DFT results

HSE run on In4GaP4Sb (Imm2), at 1.5 GPa finished: calculated smallest direct gap = 0.890 eV
PBEsol+U run on NaZnCdGaO4 (I-4, no. 82) finished: volume = 13.3 Å³/atom